First-principles data

Ca2Si (space group Fm-3m), temperature: 300 by Boltzmann equation in r²SCAN → avg. lattice thermal conductivity (LTC) at 300 K with the r2SCAN meta-GGA 8.94 W m⁻¹ K⁻¹, minimum principal component of κph(300 K) from the BTE at the r²SCAN level 8.94 W m⁻¹ K⁻¹, lattice thermal conductivity anisotropy ratio κ_max/κ_min at 300 K (BTE, r2SCAN) 1.00, average phonon broadening relative to mode frequency at 300 K from the BTE with the r2SCAN functional 2.10 %, off-diagonal share of the lattice thermal conductivity at 300 K from r2SCAN Boltzmann transport 2.00 %
orthorhombic DyAlWO6 (space group Pna21, #33), temperature: 300 by Boltzmann equation in r²SCAN → avg. lattice thermal conductivity (LTC) at 300 K with the r2SCAN meta-GGA 7.23 W m⁻¹ K⁻¹, minimum principal component of κph(300 K) from the BTE at the r²SCAN level 5.58 W m⁻¹ K⁻¹, lattice thermal conductivity anisotropy ratio κ_max/κ_min at 300 K (BTE, r2SCAN) 1.56, mode-averaged phonon linewidth normalized by frequency at 300 K with the r2SCAN meta-GGA 1.4 %, off-diagonal share of the lattice thermal conductivity at 300 K from r2SCAN Boltzmann transport 6.63 %
tetragonal Al2WO6 (space group P42/mnm, #136), temperature: 300 by Boltzmann equation in r²SCAN → avg. lattice thermal conductivity (LTC) at 300 K with the r2SCAN meta-GGA 14.0 W m⁻¹ K⁻¹, minimum principal component of κph(300 K) from the BTE at the r²SCAN level 12.94 W m⁻¹ K⁻¹, lattice thermal conductivity anisotropy ratio κ_max/κ_min at 300 K (BTE, r2SCAN) 1.13, average phonon broadening relative to mode frequency at 300 K from the BTE with the r2SCAN functional 1.43 %, off-diagonal share of the lattice thermal conductivity at 300 K from r2SCAN Boltzmann transport 4.19 %
Ac2O3 (space group C2/m), temperature: 300 by Boltzmann equation in r²SCAN → avg. lattice thermal conductivity (LTC) at 300 K with the r2SCAN meta-GGA 1.67 W m⁻¹ K⁻¹, minimum principal component of κph(300 K) from the BTE at the r²SCAN level 1.37 W m⁻¹ K⁻¹, lattice thermal conductivity anisotropy ratio κ_max/κ_min at 300 K (BTE, r2SCAN) 1.60, average phonon broadening relative to mode frequency at 300 K from the BTE with the r2SCAN functional 4.50 %, off-diagonal share of the lattice thermal conductivity at 300 K from r2SCAN Boltzmann transport 28.00 %
SnGeSi2 (space group I-42d), temperature: 300 by Boltzmann equation in r²SCAN → avg. lattice thermal conductivity (LTC) at 300 K with the r2SCAN meta-GGA 55.0 W m⁻¹ K⁻¹, minimum principal component of κph(300 K) from the BTE at the r²SCAN level 50.64 W m⁻¹ K⁻¹, lattice thermal conductivity anisotropy ratio κ_max/κ_min at 300 K (BTE, r2SCAN) 1.13, average phonon broadening relative to mode frequency at 300 K from the BTE with the r2SCAN functional 0.19 %, off-diagonal share of the lattice thermal conductivity at 300 K from r2SCAN Boltzmann transport 0.33 %
chalcopyrite ZnGeP2 (space group I-42d, #122), temperature: 300 by Boltzmann equation in r²SCAN → avg. lattice thermal conductivity (LTC) at 300 K with the r2SCAN meta-GGA 41.4 W m⁻¹ K⁻¹, minimum principal component of κph(300 K) from the BTE at the r²SCAN level 41.38 W m⁻¹ K⁻¹, lattice thermal conductivity anisotropy ratio κ_max/κ_min at 300 K (BTE, r2SCAN) 1.00, average phonon broadening relative to mode frequency at 300 K from the BTE with the r2SCAN functional 0.72 %, off-diagonal share of the lattice thermal conductivity at 300 K from r2SCAN Boltzmann transport 0.51 % [lab value: thermal conductivity 0.35 W/(cm K) (chalcopyrite, single crystal)]
rhombohedral Zn3BeSe4 (space group R3m, #160), temperature: 300 by Boltzmann equation in r²SCAN → avg. lattice thermal conductivity (LTC) at 300 K with the r2SCAN meta-GGA 15.4 W m⁻¹ K⁻¹, minimum principal component of κph(300 K) from the BTE at the r²SCAN level 14.03 W m⁻¹ K⁻¹, lattice thermal conductivity anisotropy ratio κ_max/κ_min at 300 K (BTE, r2SCAN) 1.15, average phonon broadening relative to mode frequency at 300 K from the BTE with the r2SCAN functional 1.18 %, off-diagonal share of the lattice thermal conductivity at 300 K from r2SCAN Boltzmann transport 1.38 %
half-Heusler ZrRuTe, temperature: 300 by Boltzmann equation in r²SCAN → avg. lattice thermal conductivity (LTC) at 300 K with the r2SCAN meta-GGA 18.6 W m⁻¹ K⁻¹, minimum principal component of κph(300 K) from the BTE at the r²SCAN level 18.62 W m⁻¹ K⁻¹, lattice thermal conductivity anisotropy ratio κ_max/κ_min at 300 K (BTE, r2SCAN) 1.00, average phonon broadening relative to mode frequency at 300 K from the BTE with the r2SCAN functional 0.33 %, off-diagonal share of the lattice thermal conductivity at 300 K from r2SCAN Boltzmann transport 0.48 %
cubic Tb2Pd2O7 (space group Fd-3m, #227), temperature: 300 by Boltzmann equation in r²SCAN → avg. lattice thermal conductivity (LTC) at 300 K with the r2SCAN meta-GGA 11.6 W m⁻¹ K⁻¹, minimum principal component of κph(300 K) from the BTE at the r²SCAN level 11.56 W m⁻¹ K⁻¹, lattice thermal conductivity anisotropy ratio κ_max/κ_min at 300 K (BTE, r2SCAN) 1.00, average phonon broadening relative to mode frequency at 300 K from the BTE with the r2SCAN functional 1.50 %, off-diagonal share of the lattice thermal conductivity at 300 K from r2SCAN Boltzmann transport 4.00 %
DyCu2BS4 (space group P3121), temperature: 300 by Boltzmann equation in r²SCAN → avg. lattice thermal conductivity (LTC) at 300 K with the r2SCAN meta-GGA 0.72 W m⁻¹ K⁻¹, minimum principal component of κph(300 K) from the BTE at the r²SCAN level 0.71 W m⁻¹ K⁻¹, lattice thermal conductivity anisotropy ratio κ_max/κ_min at 300 K (BTE, r2SCAN) 1.04, mode-averaged phonon linewidth normalized by frequency at 300 K with the r2SCAN meta-GGA 5.9 %, off-diagonal share of the lattice thermal conductivity at 300 K from r2SCAN Boltzmann transport 40.43 %
orthorhombic MgB2C2 (space group Pnnm, #58), temperature: 300 by Boltzmann equation in r²SCAN → avg. lattice thermal conductivity (LTC) at 300 K with the r2SCAN meta-GGA 48.9 W m⁻¹ K⁻¹, minimum principal component of κph(300 K) from the BTE at the r²SCAN level 12.31 W m⁻¹ K⁻¹, lattice thermal conductivity anisotropy ratio κ_max/κ_min at 300 K (BTE, r2SCAN) 6.64, average phonon broadening relative to mode frequency at 300 K from the BTE with the r2SCAN functional 0.85 %, off-diagonal share of the lattice thermal conductivity at 300 K from r2SCAN Boltzmann transport 0.59 %
orthorhombic CuAl4As3TeSe (space group Imm2, #44), temperature: 300 by Boltzmann equation in r²SCAN → avg. lattice thermal conductivity (LTC) at 300 K with the r2SCAN meta-GGA 11.7 W m⁻¹ K⁻¹, minimum principal component of κph(300 K) from the BTE at the r²SCAN level 5.93 W m⁻¹ K⁻¹, lattice thermal conductivity anisotropy ratio κ_max/κ_min at 300 K (BTE, r2SCAN) 2.49, average phonon broadening relative to mode frequency at 300 K from the BTE with the r2SCAN functional 0.75 %, off-diagonal share of the lattice thermal conductivity at 300 K from r2SCAN Boltzmann transport 0.74 %
Ac2O2S (space group P-3m1), temperature: 300 by Boltzmann equation in r²SCAN → avg. lattice thermal conductivity (LTC) at 300 K with the r2SCAN meta-GGA 11.8 W m⁻¹ K⁻¹, minimum principal component of κph(300 K) from the BTE at the r²SCAN level 8.63 W m⁻¹ K⁻¹, lattice thermal conductivity anisotropy ratio κ_max/κ_min at 300 K (BTE, r2SCAN) 1.56, average phonon broadening relative to mode frequency at 300 K from the BTE with the r2SCAN functional 1.27 %, off-diagonal share of the lattice thermal conductivity at 300 K from r2SCAN Boltzmann transport 0.73 %
NaBC (space group P63/mmc), temperature: 300 by Boltzmann equation in r²SCAN → avg. lattice thermal conductivity (LTC) at 300 K with the r2SCAN meta-GGA 85.2 W m⁻¹ K⁻¹, minimum principal component of κph(300 K) from the BTE at the r²SCAN level 26.55 W m⁻¹ K⁻¹, lattice thermal conductivity anisotropy ratio κ_max/κ_min at 300 K (BTE, r2SCAN) 4.31, average phonon broadening relative to mode frequency at 300 K from the BTE with the r2SCAN functional 0.58 %, off-diagonal share of the lattice thermal conductivity at 300 K from r2SCAN Boltzmann transport 0.15 %
monoclinic Lu4ZrGe2O12 (space group C2/m, #12), temperature: 300 by Boltzmann equation in r²SCAN → avg. lattice thermal conductivity (LTC) at 300 K with the r2SCAN meta-GGA 11.4 W m⁻¹ K⁻¹, minimum principal component of κph(300 K) from the BTE at the r²SCAN level 10.61 W m⁻¹ K⁻¹, lattice thermal conductivity anisotropy ratio κ_max/κ_min at 300 K (BTE, r2SCAN) 1.17, average phonon broadening relative to mode frequency at 300 K from the BTE with the r2SCAN functional 1.41 %, off-diagonal share of the lattice thermal conductivity at 300 K from r2SCAN Boltzmann transport 3.88 %
Cs8TlPb6BiO12 (space group R3), temperature: 300 by Boltzmann equation in r²SCAN → avg. lattice thermal conductivity (LTC) at 300 K with the r2SCAN meta-GGA 0.65 W m⁻¹ K⁻¹, minimum principal component of κph(300 K) from the BTE at the r²SCAN level 0.64 W m⁻¹ K⁻¹, lattice thermal conductivity anisotropy ratio κ_max/κ_min at 300 K (BTE, r2SCAN) 1.01, average phonon broadening relative to mode frequency at 300 K from the BTE with the r2SCAN functional 7.28 %, off-diagonal share of the lattice thermal conductivity at 300 K from r2SCAN Boltzmann transport 32.17 %
Zn3CoS4 (space group P-43m), temperature: 300 by Boltzmann equation in r²SCAN (remark: without scattering by spins) → avg. lattice thermal conductivity (LTC) at 300 K with the r2SCAN meta-GGA 38.1 W m⁻¹ K⁻¹, minimum principal component of κph(300 K) from the BTE at the r²SCAN level 38.06 W m⁻¹ K⁻¹, lattice thermal conductivity anisotropy ratio κ_max/κ_min at 300 K (BTE, r2SCAN) 1.00
monoclinic La2BeO4 (space group P21/c, #14), temperature: 300 by Boltzmann equation in r²SCAN → avg. lattice thermal conductivity (LTC) at 300 K with the r2SCAN meta-GGA 2.18 W m⁻¹ K⁻¹, minimum principal component of κph(300 K) from the BTE at the r²SCAN level 1.85 W m⁻¹ K⁻¹, lattice thermal conductivity anisotropy ratio κ_max/κ_min at 300 K (BTE, r2SCAN) 1.42, mode-averaged phonon linewidth normalized by frequency at 300 K with the r2SCAN meta-GGA 3.5 %, off-diagonal share of the lattice thermal conductivity at 300 K from r2SCAN Boltzmann transport 25.00 %
rhombohedral Cs4Zn7Sn6Sb10 (space group R3c, #161), temperature: 300 by Boltzmann equation in r²SCAN → avg. lattice thermal conductivity (LTC) at 300 K with the r2SCAN meta-GGA 1.21 W m⁻¹ K⁻¹, minimum principal component of κph(300 K) from the BTE at the r²SCAN level 1.20 W m⁻¹ K⁻¹, lattice thermal conductivity anisotropy ratio κ_max/κ_min at 300 K (BTE, r2SCAN) 1.04, average phonon broadening relative to mode frequency at 300 K from the BTE with the r2SCAN functional 1.20 %, off-diagonal share of the lattice thermal conductivity at 300 K from r2SCAN Boltzmann transport 10.00 %
tetragonal ordered Ga0.2Al0.8As (space group I-4, #82), temperature: 300 by Boltzmann equation in r²SCAN → avg. lattice thermal conductivity (LTC) at 300 K with the r2SCAN meta-GGA 46.0 W m⁻¹ K⁻¹, minimum principal component of κph(300 K) from the BTE at the r²SCAN level 44.61 W m⁻¹ K⁻¹, lattice thermal conductivity anisotropy ratio κ_max/κ_min at 300 K (BTE, r2SCAN) 1.05, average phonon broadening relative to mode frequency at 300 K from the BTE with the r2SCAN functional 0.30 %, off-diagonal share of the lattice thermal conductivity at 300 K from r2SCAN Boltzmann transport 0.00 %
rhombohedral Ca2Pt3O8 (space group R-3m, #166), temperature: 300 by Boltzmann equation in r²SCAN → avg. lattice thermal conductivity (LTC) at 300 K with the r2SCAN meta-GGA 26.6 W m⁻¹ K⁻¹, minimum principal component of κph(300 K) from the BTE at the r²SCAN level 15.84 W m⁻¹ K⁻¹, lattice thermal conductivity anisotropy ratio κ_max/κ_min at 300 K (BTE, r2SCAN) 2.02, average phonon broadening relative to mode frequency at 300 K from the BTE with the r2SCAN functional 0.65 %, off-diagonal share of the lattice thermal conductivity at 300 K from r2SCAN Boltzmann transport 0.99 %
tetragonal ReGaSi (space group P4/nmm, #129), temperature: 300 by Boltzmann equation in r²SCAN → avg. lattice thermal conductivity (LTC) at 300 K with the r2SCAN meta-GGA 15.0 W m⁻¹ K⁻¹, minimum principal component of κph(300 K) from the BTE at the r²SCAN level 10.89 W m⁻¹ K⁻¹, lattice thermal conductivity anisotropy ratio κ_max/κ_min at 300 K (BTE, r2SCAN) 1.57, average phonon broadening relative to mode frequency at 300 K from the BTE with the r2SCAN functional 0.67 %, off-diagonal share of the lattice thermal conductivity at 300 K from r2SCAN Boltzmann transport 0.91 %
hexagonal Zn3BeS4 (space group P63mc, #186), temperature: 300 by Boltzmann equation in r²SCAN → avg. lattice thermal conductivity (LTC) at 300 K with the r2SCAN meta-GGA 18.0 W m⁻¹ K⁻¹, minimum principal component of κph(300 K) from the BTE at the r²SCAN level 17.24 W m⁻¹ K⁻¹, lattice thermal conductivity anisotropy ratio κ_max/κ_min at 300 K (BTE, r2SCAN) 1.12, average phonon broadening relative to mode frequency at 300 K from the BTE with the r2SCAN functional 0.76 %, off-diagonal share of the lattice thermal conductivity at 300 K from r2SCAN Boltzmann transport 0.91 %
layered perovskite Nd2Ti2O7, temperature: 300 by Boltzmann equation in r²SCAN → avg. lattice thermal conductivity (LTC) at 300 K with the r2SCAN meta-GGA 2.93 W m⁻¹ K⁻¹, minimum principal component of κph(300 K) from the BTE at the r²SCAN level 1.94 W m⁻¹ K⁻¹, lattice thermal conductivity anisotropy ratio κ_max/κ_min at 300 K (BTE, r2SCAN) 1.90, mode-averaged phonon linewidth normalized by frequency at 300 K with the r2SCAN meta-GGA 2.7 %, off-diagonal share of the lattice thermal conductivity at 300 K from r2SCAN Boltzmann transport 25.00 %
beta-B2O3, temperature: 300 by Boltzmann equation in r²SCAN → avg. lattice thermal conductivity (LTC) at 300 K with the r2SCAN meta-GGA 109.8 W m⁻¹ K⁻¹, minimum principal component of κph(300 K) from the BTE at the r²SCAN level 98.38 W m⁻¹ K⁻¹, lattice thermal conductivity anisotropy ratio κ_max/κ_min at 300 K (BTE, r2SCAN) 1.20, average phonon broadening relative to mode frequency at 300 K from the BTE with the r2SCAN functional 0.35 %, off-diagonal share of the lattice thermal conductivity at 300 K from r2SCAN Boltzmann transport 0.27 % [lab value: B2O3 (amorphous): thermal conductivity 0.58 W/(m K) (300 K)]
tetragonal ZnSiSb2 (space group I-42d, #122), temperature: 300 by Boltzmann equation in r²SCAN → avg. lattice thermal conductivity (LTC) at 300 K with the r2SCAN meta-GGA 20.6 W m⁻¹ K⁻¹, minimum principal component of κph(300 K) from the BTE at the r²SCAN level 19.82 W m⁻¹ K⁻¹, lattice thermal conductivity anisotropy ratio κ_max/κ_min at 300 K (BTE, r2SCAN) 1.06, average phonon broadening relative to mode frequency at 300 K from the BTE with the r2SCAN functional 0.53 %, off-diagonal share of the lattice thermal conductivity at 300 K from r2SCAN Boltzmann transport 0.64 %
tetragonal CdAl2SiP4 (space group I-42m, #121), temperature: 300 by Boltzmann equation in r²SCAN → avg. lattice thermal conductivity (LTC) at 300 K with the r2SCAN meta-GGA 22.6 W m⁻¹ K⁻¹, minimum principal component of κph(300 K) from the BTE at the r²SCAN level 21.71 W m⁻¹ K⁻¹, lattice thermal conductivity anisotropy ratio κ_max/κ_min at 300 K (BTE, r2SCAN) 1.06, average phonon broadening relative to mode frequency at 300 K from the BTE with the r2SCAN functional 0.52 %, off-diagonal share of the lattice thermal conductivity at 300 K from r2SCAN Boltzmann transport 0.43 %
cubic Pd6ThO8 (space group Fm-3m, #225), temperature: 300 by Boltzmann equation in r²SCAN → avg. lattice thermal conductivity (LTC) at 300 K with the r2SCAN meta-GGA 32.9 W m⁻¹ K⁻¹, minimum principal component of κph(300 K) from the BTE at the r²SCAN level 32.92 W m⁻¹ K⁻¹, lattice thermal conductivity anisotropy ratio κ_max/κ_min at 300 K (BTE, r2SCAN) 1.00, average phonon broadening relative to mode frequency at 300 K from the BTE with the r2SCAN functional 0.23 %, off-diagonal share of the lattice thermal conductivity at 300 K from r2SCAN Boltzmann transport 0.68 %
CuMgVO4(OH) (space group P212121), temperature: 300 by Boltzmann equation in r²SCAN (remark: without scattering by spins) → avg. lattice thermal conductivity (LTC) at 300 K with the r2SCAN meta-GGA 1.67 W m⁻¹ K⁻¹, minimum principal component of κph(300 K) from the BTE at the r²SCAN level 1.43 W m⁻¹ K⁻¹, lattice thermal conductivity anisotropy ratio κ_max/κ_min at 300 K (BTE, r2SCAN) 1.40
tetragonal Cs2PbSi (space group P-42c, #112), temperature: 300 by Boltzmann equation in r²SCAN → avg. lattice thermal conductivity (LTC) at 300 K with the r2SCAN meta-GGA 0.20 W m⁻¹ K⁻¹, minimum principal component of κph(300 K) from the BTE at the r²SCAN level 0.20 W m⁻¹ K⁻¹, lattice thermal conductivity anisotropy ratio κ_max/κ_min at 300 K (BTE, r2SCAN) 1.09, average phonon broadening relative to mode frequency at 300 K from the BTE with the r2SCAN functional 5.43 %, off-diagonal share of the lattice thermal conductivity at 300 K from r2SCAN Boltzmann transport 48.38 %
BeGeN2 (space group Pna21), temperature: 300 by Boltzmann equation in r²SCAN → avg. lattice thermal conductivity (LTC) at 300 K with the r2SCAN meta-GGA 67.7 W m⁻¹ K⁻¹, minimum principal component of κph(300 K) from the BTE at the r²SCAN level 65.75 W m⁻¹ K⁻¹, lattice thermal conductivity anisotropy ratio κ_max/κ_min at 300 K (BTE, r2SCAN) 1.05, average phonon broadening relative to mode frequency at 300 K from the BTE with the r2SCAN functional 0.20 %, off-diagonal share of the lattice thermal conductivity at 300 K from r2SCAN Boltzmann transport 0.00 %
chalcopyrite CuAlS2, temperature: 300 by Boltzmann equation in r²SCAN → avg. lattice thermal conductivity (LTC) at 300 K with the r2SCAN meta-GGA 7 W m⁻¹ K⁻¹, minimum principal component of κph(300 K) from the BTE at the r²SCAN level 6.86 W m⁻¹ K⁻¹, lattice thermal conductivity anisotropy ratio κ_max/κ_min at 300 K (BTE, r2SCAN) 1.03, average phonon broadening relative to mode frequency at 300 K from the BTE with the r2SCAN functional 2.39 %, off-diagonal share of the lattice thermal conductivity at 300 K from r2SCAN Boltzmann transport 1.83 %